Computed values

Compound  Case  Functional  Result
isolated system of one neutral copper atom and one neutral rhodium atom  lowest electronic state found  scalar-relativistic r²SCAN  energy of the highest occupied orbital at an internuclear distance of 2.2 Å -4.65 eV
isolated system of one neutral boron atom and one neutral phosphorus atom  lowest electronic state found  scalar-relativistic r²SCAN  energy of the highest occupied orbital at an internuclear distance of 0.7 Å -6.96 eV; energy of the highest occupied orbital at an internuclear distance of 0.8 Å -6.96 eV; energy of the highest occupied orbital at an internuclear distance of 0.9 Å -7.12 eV; energy of the highest occupied orbital at an internuclear distance of 1 Å -7.38 eV; energy of the highest occupied orbital at an internuclear distance of 1.1 Å -7.71 eV; energy of the highest occupied orbital at an internuclear distance of 1.2 Å -7.72 eV